Computed values

PBEsol on r²SCAN geometries gives the Ni_Zr defect in hexagonal Zr [P63/mmc, no. 194] (remark: not checked against measurements) a dissolution energy of Ni, referenced to bulk Ni of 0.49 eV.
RPBE on r²SCAN geometries gives the Na_i defect in tetragonal titanium aluminum nitride (TiAlN2) [I41/amd, no. 141] (atomically ordered alloy) (remark: not checked against measurements; a lower, disordered structure isn't counted; it pushes an atom of Al off its site) a dissolution energy of Na, referenced to bulk Na of 8.98 eV.
r²SCAN predicts that an added Co atom in a-CaMgSi2O6 (charge state q = +1, electron chemical potential at midgap, average over the cells' most stable sites) (remark: not checked against measurements; a learned potential made the glass; the glass settled further in some cells) has a dissolution energy relative to bulk Co of 1.51 eV and an E_sol vs. isolated Co atom of -3.11 eV.
RPBE on rescaled r²SCAN geometries gives the C_i defect in cubic ruthenium silicide (RuSi) [Pm-3m, no. 221] (C at the most stable site, with 2 Si and 4 Ru neighbors, relative to diamond) (remark: not checked against measurements) an energy of solution ΔE_sol (ZPE not included) of 3.27 eV.
RPBE on r²SCAN geometries predicts that the Ge_Ni defect in cubic Ni-Al compound NiAl [Pm-3m, no. 221] (chemical-potential range limited by precipitation of the pure elements or by vacancies forming spontaneously, without other compounds as competing phases) (remark: not checked against measurements) has a Ge impurity formation energy in the Ni-rich limit, referenced to bulk Ge of 2.31 eV and a Ge impurity formation energy in the Al-rich limit, referenced to bulk Ge of 1.27 eV.
optB86b-vdW on r²SCAN geometries gives Al on Mo's site in MoP [P-6m2] (remark: not checked against measurements) a defect formation energy of dissolved Al, chemical potentials fixed by bulk Al and bulk Mo of 2.25 eV.
RPBE on r²SCAN geometries gives the Si_Al defect in hexagonal titanium aluminum nitride (Ti2AlN) [P63/mmc, no. 194] (remark: not checked against measurements) a defect formation energy of dissolved Si, chemical potentials fixed by bulk Si and bulk Al of -0.10 eV.
PBEsol on rescaled r²SCAN geometries gives the C–vacancy complex in cubic W [Im-3m, no. 229] (C neighboring 5 W, incl. vacancy formation, μ_C from CH4 with H2 as product) (remark: not checked against measurements) an energy of solution ΔE_sol (ZPE not included) of 4.52 eV and a dissolution energy with r2SCAN zero-point correction of 3.98 eV.